{"compound": "BaTe (100) [Fm-3m] on a Ca4As2O (001) [I4/mmm] substrate", "method": "r2SCAN+rVV10 with HSE06 band edges", "valence band lineup (BaTe measured from Ca4As2O) [eV]": -0.79, "conduction band lineup (BaTe measured from Ca4As2O) [eV]": -0.61}
{"compound": "BiOF (001) [P4/nmm] on a BaSnF6 (10-10) [R-3] substrate", "method": "r2SCAN+rVV10 with HSE06 band edges", "valence band lineup (BiOF measured from BaSnF6) [eV]": 3.37}
{"compound": "CdZnTe2 (100) [P-4m2] [zincblende (110)] on a TmNiSb (110) [F-43m] substrate", "method": "r2SCAN+rVV10 with HSE06 band edges", "remark": "4f levels left out", "valence band lineup (CdZnTe2 measured from TmNiSb) [eV]": -1.26, "conduction band lineup (CdZnTe2 measured from TmNiSb) [eV]": -0.12}
{"compound": "Ga2O3 (10-11) [R-3c] on a CaGa4O7 (20-1) [C2/c] substrate", "method": "r2SCAN+rVV10 with HSE06 band edges", "valence band lineup (Ga2O3 measured from CaGa4O7) [eV]": -0.91, "conduction band lineup (Ga2O3 measured from CaGa4O7) [eV]": -0.76}
{"compound": "RbNdSe2 (10-11) [R-3m] on an InGaP2 (100) [P-4m2] [zincblende (110)] substrate", "method": "r2SCAN+rVV10 with HSE06 band edges", "remark": "4f levels left out", "valence band lineup (RbNdSe2 measured from InGaP2) [eV]": -0.72, "conduction band lineup (RbNdSe2 measured from InGaP2) [eV]": 0.01}
{"compound": "PbClF (001) [P4/nmm] on a PrOI (001) [P4/nmm] substrate", "method": "r2SCAN+rVV10 with HSE06 band edges", "remark": "4f levels left out", "valence band lineup (PbClF measured from PrOI) [eV]": -0.89}
{"compound": "Fm-3m GeTe(110) on Ia-3 Mg3P2(110)", "method": "r2SCAN+rVV10 with HSE06 band edges", "valence band lineup (GeTe measured from Mg3P2) [eV]": 1.71, "conduction band lineup (GeTe measured from Mg3P2) [eV]": -0.24}
{"compound": "R-3m KPrS2(0001) on I4/mmm Bi2O2Te(112)", "method": "r2SCAN+rVV10 with HSE06 band edges", "remark": "4f levels left out", "valence band lineup (KPrS2 measured from Bi2O2Te) [eV]": -0.56}
{"compound": "AlF3 (01-12) [R-3c] on a Sb2TeSe2 (0001) [R3m] substrate", "method": "r2SCAN+rVV10 with HSE06 band edges", "valence band lineup (AlF3 measured from Sb2TeSe2) [eV]": -8.34, "conduction band lineup (AlF3 measured from Sb2TeSe2) [eV]": 1.90}
{"compound": "F-43m InP(110) on Fm-3m K2Te(110)", "method": "r2SCAN+rVV10 with HSE06 band edges", "valence band lineup (InP measured from K2Te) [eV]": 0.82, "conduction band lineup (InP measured from K2Te) [eV]": -0.58}
{"compound": "Ag2SeO4 (011) [Fddd] on a ZnFe2O4 (110) [Fd-3m] substrate", "method": "r2SCAN+rVV10 with HSE06 band edges", "valence band lineup (Ag2SeO4 measured from ZnFe2O4) [eV]": -0.55, "conduction band lineup (Ag2SeO4 measured from ZnFe2O4) [eV]": -1.41}
{"compound": "YBO3 (100) [Cmcm] on a SnSe (010) [Cmcm] substrate", "method": "r2SCAN+rVV10 with HSE06 band edges", "valence band lineup (YBO3 measured from SnSe) [eV]": -3.22, "conduction band lineup (YBO3 measured from SnSe) [eV]": 3.41}